Simulation summary

| Compound | Space group | System | Theory | Remark | Result |
|---|---|---|---|---|---|
| hydroxylated m-ZrO₂(1̄11) slab carrying 4.5 bridging OH per nm² | - | reaction O-H* + Mo(C6H6)2 → O-Mo(C6H6)(C6H6·H)*, 1.33 nm² cell | rev-vdW-DF2//r2SCAN+rVV10 | r2SCAN+rVV10 missed its lab check on barriers; a lower path may exist; from a constrained structure, not a true saddle | activation energy from the adsorbed state 2.71 eV |
| InF₃ (011̄2) surface | - | reaction In* + 3 F* + 2 Zn(C2H5)2(g) → In vacancy + InF(C2H5)2(g) + 2 ZnF(C2H5)(g) at a top In atom (originally bonded to 6 F), 1.17 nm² cell | rev-vdW-DF2//r2SCAN+rVV10 | r2SCAN+rVV10 missed its lab check on which materials etch | overall reaction energy per removed atom 3.04 eV |
| aqueous conversion of [Fe(CN)3(H2O)3] (octahedral, doublet, ligand bound by 3 C) to [Fe(CN)3(H2O)3] (octahedral, sextet, ligand bound by 3 C) | - | ligand, in any protonation state: cyanide | PBE0-D3(BJ)/SMD//B3LYP-D4 with no outer waters | not checked against measurements | standard Gibbs free energy change at 25 °C 13.4 kJ mol⁻¹ |
| monoclinic hafnium oxide | No. 14 | substitutional iridium impurity at the hafnium site, net spin 1 μB at charge -4 and 0 μB at charge -5, in a metastable form at charge -4 | DD-r2SCAN | it has rearranged away from the named sites; one charge is never the lowest (negative U); an unsure charge correction; such barriers missed their lab check, and real ones can be far lower | classical electron capture barrier at charge -4 from the configuration coordinate diagram 0.05 eV; Marcus barrier for electron capture in charge state -4 0.04 eV |
| amorphous SiO2 with 4.1 OH per nm² | - | etch step (*O)2Si(OH)2 + HF(g) → (*O)2SiF(OH) + H2O(g) (HF replacing OH, with a neighbouring group of the surface as the proton's relay), at a site where one Si atom starts bonded to O at 1.60, O at 1.63, O at 1.64, O at 1.64 Å, 1.45 nm² cell | ωB97M-V//r2SCAN+rVV10 | r2SCAN+rVV10 missed its lab check on barriers; one patch of a glass that a learned potential made; one site of one small amorphous model; the surface is metastable, as it has a lower form | activation barrier relative to the adsorbed state 0.98 eV; energy of the transition state relative to the isolated reactants 0.28 eV; reverse reaction barrier with the products still adsorbed 0.64 eV |
| amorphous InGaZnO₄ with a surface OH density of 6.9 nm⁻² | - | surface Ga atom (bonded to 4 O, and to N of the adsorbate; 0.8 Å below the adsorbate-free surface's top heavy atom; one of 2 alike) beside intact adsorbed ZrCp(NMe2)3, coverage 0.86 per nm² | HSE06 ΔSCF on r2SCAN+rVV10 geometries | its lab check passed, but had no case like this; one small patch, and a learned potential made the glass; the surface is metastable, as it has a lower form; at best metastable, as a reacted form is lower | ΔEB(Ga 2p3/2) relative to the substrate line 0.25 eV |
| Ge(100)-(2×1), with one OH and one H on each dimer, and every OH on the same side of the row | - | band of the rock of CH3 bonded to N (the lower in wavenumber of 2 such; 3 modes per cell) at the reacting site after the step O-H* + Hf(NEtMe)4 → O-Hf(NEtMe)3* + HNEtMe, 1.3 nm² cell | rev-vdW-DF2 | the product may have lower forms | intensity-weighted mean harmonic frequency 1090 cm⁻¹ |
| wurtzite gallium nitride | - | nitrogen self-interstitial, charge +3 | DFT (r2SCAN) | such values missed their lab check | ΔEB(N 1s) w.r.t. perfect bulk (initial-state approx., 1 atom, 0.0 Å from defect center) 6.31 eV; ΔEB(N 1s) w.r.t. perfect bulk (initial-state approx., 1 atom, 1.1 Å from defect center) 6.14 eV; nitrogen 1s initial-state chemical shift in binding energy, referenced to the perfect lattice and averaged over the 2 atoms in the lower-valued of 2 distinct sets lying 2.7 Å from the centre of the defect 1.27 eV; mean N 1s BE shift vs. defect-free bulk in the initial-state approximation (2 atoms 2.7 Å from the defect centre, higher-valued of 2 groups at this distance) 1.42 eV; nitrogen 1s initial-state core-level shift (CLS) in binding energy with respect to the pristine crystal, for the one atom with the lower value among 2 inequivalent types 3.3 Å from the center of the defect 1.17 eV; mean N 1s BE shift vs. defect-free bulk in the initial-state approximation (2 atoms 3.3 Å from the defect centre, higher-valued of 2 groups at this distance) 1.34 eV |
| ZnCl₂(100) (δ polymorph) | - | reaction Zn* + THF(g) → Zn(THF)* at a top Zn atom (originally bonded to 4 Cl), 1.82 nm² cell | rev-vdW-DF2//r2SCAN+rVV10 | not checked against measurements | ligand-uptake reaction energy -0.59 eV |
| vacant O site near the boundary between non-crystalline HfO₂ and non-crystalline In₂O₃ | - | 2.6 Å into the amorphous In2O3 from interface 2, total charge +1, reaction: H in the O vacancy → the vacancy + H on a nearby anion | r2SCAN + harmonic transition-state theory | one path at one site in one model; may include a change elsewhere in the stack; only H's modes are counted; no tunnelling; not checked against measurements | KIE (kH/kD) of the forward reaction at 125 °C 2.1; KIE (kH/kD) of the forward reaction at 400 °C 1.6 |
| bare Ru(0001) slab | - | reaction CF3C2H4SH → C3H4F3S* + H* (by C-H scission), 1.01 nm² cell | rev-vdW-DF2//r2SCAN+rVV10 | not checked against measurements | ΔE_rxn (separated reactants → adsorbed products, surface annealed) -1.93 eV |
| L12 ZrRh3 | Pm-3m | - | r2SCAN + spin-orbit coupling | not checked against measurements | Drude plasma frequency squared, (ħω_p,D)² 37.0 eV² |
| otherwise bare β2(2×4)-reconstructed GaAs(001) surface | - | reaction AsH3(g) + CH3* → AsH2* + CH4(g) (exchange with a surface group; the molecule's H atom bonds to the surface group's C atom, and the rest of the molecule stays on the surface) at a surface Ga atom at the trench's edge, a neighbouring As bears H, 2.55 nm² cell | transition-state theory on rev-vdW-DF2//r2SCAN+rVV10 | not checked against measurements | log10 of the reaction rate per free site in s⁻¹ from the gas at 1 Torr and 400 °C -4.3; log10 of the reaction rate per free site in s⁻¹ from the gas at 1 Torr and 550 °C -3.1; log10 of the reaction rate per free site in s⁻¹ from the gas at 1 Torr and 700 °C -2.2; log10 of the surface reaction rate constant in s⁻¹, starting from the adsorbed state, at 400 °C 2.6; log10 of the surface reaction rate constant in s⁻¹, starting from the adsorbed state, at 550 °C 4.3; log10 of the surface reaction rate constant in s⁻¹, starting from the adsorbed state, at 700 °C 5.5 |
| amorphous mixed oxide of indium, gallium and zinc in the atomic proportions 1:1:2 | - | Zn atom (bonded to 4 O at 1.94 to 2.02 Å), defect-free, quenched sample 3 | HSE06 on r2SCAN geometries | such values missed their lab check; a learned potential made the glass | C_Q (e²qQ/h) of ⁶⁷Zn -5.8 MHz |
| gaseous AlHI2⁻ | - | doublet, anion of: hydridodiiodoaluminium | ωB97X-D3(BJ) | - | zero-point energy 0.216 eV |
| an isolated pair of neutral Fe and Sr atoms | - | lowest electronic state found, relative to the separate atoms | scalar-relativistic PBE0 | not checked against measurements | interaction energy at a separation of 2 Å 1.548 eV; interaction energy at a separation of 2.2 Å 0.745 eV; interaction energy at a separation of 2.4 Å 0.061 eV |
| additional ruthenium atom in the amorphous WSi₂ matrix | - | relaxed from the largest voids, mean over sites | DFT (r2SCAN) | a learned potential made the glass | Bader charge of Ru at the transition state of the easiest hop -0.92 e; Bader volume of Ru at the saddle point of the lowest-barrier hop 17.7 Å3; μ(Ru) at the saddle point, lowest-barrier hop 0.0 μ_B; shortest interatomic distance to Ru at the saddle point of the minimum-barrier jump 2.31 Å |
| the gas-phase reaction AlCl2(OMe) → AlCl(OMe) + Cl | - | - | CCSD(T)//PBE0-D3(BJ) | not checked against measurements | BDE_298 485.9 kJ mol⁻¹ |
| beta-gallium oxide | - | substitutional arsenic impurity at the oxygen site, on the O site with 3 Ga neighbours at a mean 1.87 Å, net spin 1 μB at charge +2 and 0 μB at charge +1, in a metastable form at charge +2 | hybrid DFT (HSE06) | one charge is never the lowest (negative U); such values missed their lab check | lattice relaxation energy in charge state +2, starting from the relaxed structure of charge state +1 1.00 eV; Huang–Rhys factor for lattice relaxation after the charge-state change +1 → +2, evaluated in charge state +2 30; effective harmonic phonon energy of the q = +2 potential energy curve in the +2/+1 configuration coordinate diagram 26 meV; lattice relaxation energy in charge state +1, starting from the relaxed structure of charge state +2 1.24 eV; Huang–Rhys factor for lattice relaxation after the charge-state change +2 → +1, evaluated in charge state +1 34; effective harmonic phonon energy of the q = +1 potential energy curve in the +2/+1 configuration coordinate diagram 31 meV |
| OSG (SiCOH) with a Si-CH₂-Si to Si-O-Si ratio of 1:3 (Si₃₂C₁₆O₄₈H₃₂ cell) | - | reaction Si-O + HF → Si-F + H-O of one molecule with one Si-O bond, at one 1.62 Å bond picked for a low product, with the attacked Si bonded to 4 O, and the leaving O to 2 Si at an angle of 162° to the bond | r2SCAN+rVV10 | the glass is a bond-switching model | ZPE correction to the energy of the reactant complex (relative to the isolated molecule and pristine glass) 0.08 eV; ΔE_ZPE at the TS (vs. free gas + empty glass) 0.01 eV; ZPE correction to ΔE_rxn (relative to the separated gas molecule and glass) 0.11 eV |
| amorphous mixed oxide of indium, gallium and zinc in the atomic proportions 1:3:6 | - | Zn atom (bonded to 4 O; 2.96 Å from the defect) at interstitial H (charge -1; as a hydroxyl; nearest metals Ga at 2.4 Å, Zn at 2.6 Å, In at 2.7 Å, In at 2.7 Å and Zn at 3.0 Å) | DFT (r2SCAN) | such values missed their lab check; a learned potential made the glass; metals trap two of the electrons, and in HSE06 such forms are almost never as stable as charge +1 | C_Q (e²qQ/h) of ⁶⁷Zn -21.6 MHz; electric-field-gradient (EFG) asymmetry η 0.80 |
| antiparallel bilayer of InSe sliding from AbbA BaaB to AbbA CbbC stacking | - | sites lettered from the bottom, anions in capitals | rev-vdW-DF2 | not checked against measurements | in-plane lattice parameter a constrained to the monolayer value 4.035 Å |
| otherwise H-covered (0001̄) surface of 4H-SiC | - | reaction SiH2(g) → SiH2* (addition to dangling bonds; one Si atom bonds to the bare site) at a bare C atom, a neighbouring C bears H, 0.98 nm² cell | r2SCAN+rVV10 | not checked against measurements; a structure isn't fully relaxed | overall reaction energy, from the separated reactants to the product -3.48 eV |
| HfSi2 | Cmcm | Hf on Si's site paired with one Si vacancy | RPBE | the same calculation in r2SCAN missed its lab check on diffusion in compounds | migration barrier along the a axis 1.26 eV; activation energy for diffusion along a (formation + migration), stoichiometric crystal at 300 °C 4.88 eV; diffusion barrier along [100] with the lowest metastable state along the pathway as the energy zero 1.11 eV; migration energy along the b axis 2.03 eV; activation energy Q for diffusion ∥ b, defect formation energy plus migration barrier, stoichiometric compound at 300 °C 5.65 eV; migration barrier along c 1.12 eV |